Calculated properties

DFT-r2SCAN predicts that the (010) surface of GaAlO3 (space group Cc) (11.2 Å film) has an average nearest-neighbor distance of 1.728 Å, a vertical distance between the film's topmost and bottommost nuclei of 9.823 Å and a separation of the closest pair of atoms of 1.675 Å.
DFT-r2SCAN predicts that an orthorhombic O4TaW(010) slab (space group Cmmm, No. 65) (7.0 Å film) has an average nearest-neighbor distance of 1.958 Å, a vertical distance between the film's topmost and bottommost nuclei of 6.997 Å and a separation of the closest pair of atoms of 1.867 Å.
DFT-PBEsol predicts that a trigonal As3GaIn2(11-20) slab (space group P3m1, No. 156) (6.3 Å film) has an average nearest-neighbor distance of 2.535 Å, a vertical distance between the film's topmost and bottommost nuclei of 4.848 Å and a separation of the closest pair of atoms of 2.423 Å.
r²SCAN+D3(BJ) gives a two-dimensional structure of monoclinic Bi3SbSe3Te3 (space group Cm, No. 8) (1 layer) an average nearest-neighbor distance of 2.905 Å, a thickness between the outermost atoms of 7.359 Å, a cell length a of 4.229 Å and a unit-cell parameter b of 7.329 Å.
PBE+D3(BJ) predicts that a two-dimensional structure of trigonal ordered GaTe0.5Se0.5 (space group P3m1, No. 156) (1 layer) has an average nearest-neighbor distance of 2.518 Å, a thickness between the outermost atoms of 4.920 Å and a cell length a of 3.931 Å.
PBE+D3(BJ) gives a two-dimensional structure of monoclinic S4SnV (space group P2/m, No. 10) (2 layers) an average nearest-neighbor distance of 2.392 Å, a thickness between the outermost atoms of 8.420 Å and an average layer spacing d_avg of 5.507 Å.
DFT-r2SCAN gives a hexagonal AgAsBa(11-20) slab (space group P6_3/mmc, No. 194) (6.8 Å film) an average nearest-neighbor distance of 2.809 Å, a vertical distance between the film's topmost and bottommost nuclei of 4.798 Å and a separation of the closest pair of atoms of 2.544 Å.
rev-vdW-DF2 gives a two-dimensional structure of PbO-type FeTe (1 layer) an average nearest-neighbor distance of 2.550 Å, a thickness between the outermost atoms of 3.670 Å and a cell length a of 3.585 Å.
DFT-PBEsol gives a L10 GaTi(110) slab (space group P4/mmm, No. 123) (9.8 Å film) an average nearest-neighbor distance of 2.751 Å, a vertical distance between the film's topmost and bottommost nuclei of 7.958 Å and a separation of the closest pair of atoms of 2.724 Å.
DFT-r2SCAN gives a fluorite-type CoSi2(111) slab (space group Fm-3m, No. 225) (18.4 Å film) an average nearest-neighbor distance of 2.291 Å, a vertical distance between the film's topmost and bottommost nuclei of 16.65 Å and a separation of the closest pair of atoms of 2.266 Å.
DFT-PBE predicts that a tetragonal AgInTe2(100) slab (space group P-42_1m, No. 113) (11.0 Å film) has an average nearest-neighbor distance of 2.749 Å, a vertical distance between the film's topmost and bottommost nuclei of 10.55 Å and a separation of the closest pair of atoms of 2.672 Å.
PBE+D3(BJ) gives a sheet of 2H-TaS2 (space group P63/mmc) (5 layers) an average nearest-neighbor distance of 2.467 Å, a thickness between the outermost atoms of 26.60 Å and an average layer spacing d_avg of 5.865 Å.